First-principles data

compound, system, method, remark, "Pd 3d5/2 BE (vs. EF, one-point calibration to experiment) [eV]", Pd 3d5/2 binding energy shift relative to the substrate peak [eV], initial-state Pd 3d5/2 chemical shift referenced to the substrate signal [eV], final-state term of ΔEB(Pd 3d5/2) relative to the substrate peak [eV]
bare Pd(111) slab, "surface Pd atom (bonded to 9 Pd, and to In of the adsorbate; level with the adsorbate-free surface's top heavy atom; one of 3 alike) beside reacted InMe3 (split into CH3In (on Pd) and 2 × CH3 (on Pd)), 0.95 nm⁻² coverage", r2SCAN ΔSCF on r2SCAN+rVV10 geometries, "its lab check passed, but had no case like this; other products may be lower", 335.29, 0.21, -0.16, 0.37